{"formula": "Si dangling bond (backed by three O) with added O near the interface of SiO2 on Si0.75Ge0.25(110) strained to Si", "case": "4.3 Å into the amorphous SiO2 from interface 2", "xc": "r²SCAN", "remark": "one site in one model; the site was built around H, so may be tight; a lower structure may be missing; not checked against measurements", "reaction energy ΔE of passivation by atom exchange with O2 molecules, for a Fermi level in the middle of the Si0.75Ge0.25 band gap (ΔE < 0 if exothermic) [eV]": -3.19, "passivation reaction energy (negative if exothermic) from H2O, releasing H2 (Fermi level at mid-gap of Si0.75Ge0.25) [eV]": -0.71}